Computed values

At the LDA level, a 5-layer stack of BN in Ab Bc Ca Ab Bc stacking (sites lettered from the bottom, anions in capitals) (remark: not checked against measurements) shows a vacuum-aligned VBM (upper-side vacuum) of -5.542 eV and a CB edge position vs. top vacuum level of -1.807 eV.
According to rev-vdW-DF2 with spin-orbit coupling, a stack of α-In2Se3-type Ga2Se3 (fourfold side up), α-In2Se3-type Ga2Se3 (fourfold side up) and α-In2Se3-type Ga2Se3 (fourfold side down) (bottom to top) in AcBbA BaCcB CaAbC stacking (sites lettered from the bottom, anions in capitals) (remark: not checked against measurements; rough, as the gap is nearly or fully closed) has a valence-band maximum (VBM) aligned to the vacuum above the slab (at a fraction 0.29 of the Γ→M line) of -5.497 eV, a VBM weight on layer 1 from the bottom of 100 %, a VBM weight on layer 2 from the bottom of 0.00 %, a VBM weight on layer 3 from the bottom of 0.00 %, an E_CBM at Γ w.r.t. the vacuum above the top surface of -5.520 eV and a layer 1 character of the conduction-band minimum (bottom layer = 1) of 7 %.
According to rev-vdW-DF2 with spin-orbit coupling, 4L WSe₂ (AbA BaB AcA CaC) (sites lettered from the bottom, anions in capitals) (remark: not checked against measurements) has a VBM at Γ relative to the vacuum level above of -5.073 eV, a VBM weight on layer 1 from the bottom of 6 %, a VBM weight on layer 2 from the bottom of 32 %, a VBM weight on layer 3 from the bottom of 48 %, a VBM weight on layer 4 from the bottom of 15 % and an energy of the conduction band bottom at 0.56 of the Γ-to-K line with the top-side vacuum level set to zero of -4.119 eV.
At the r2SCAN+rVV10 level, a 180°-twisted heterobilayer of SnS₂ atop ZrS₂ with the stacking sequence AbC AcB (sites lettered from the bottom, anions in capitals, strained to a common lattice) (remark: not checked against measurements) shows a VBM at Γ relative to the vacuum level above of -6.772 eV, a VBM weight on layer 1 from the bottom of 99 %, a VBM weight on layer 2 from the bottom of 1 %, a conduction band minimum at M relative to the top vacuum level of -5.274 eV, a layer 1 character of the conduction-band minimum (bottom layer = 1) of 99 % and a layer 2 character of the conduction-band minimum (bottom layer = 1) of 1 %.